## SrAuBi in P-6m2
WC results
theoretical band gap Eg: 0.00 eV

## NaHgS in C2/m
HSE06 results
theoretical band gap Eg: 2.94 eV